Simulation summary

formula, space group, theory, remark, formation energy [eV/atom]
BiCuO2, P4mm, r²SCAN, doubtful: it includes the strain energy of another functional's geometry, -0.81
CuLi2TlO2, I4mm, MS2, doubtful: it includes the strain energy of another functional's geometry, -1.13
Ga3N2As, I-4m2, LDA, -, -0.37
NbZr3O8, Pmm2, MACE-MPA-0 (machine-learned potential), -, -3.23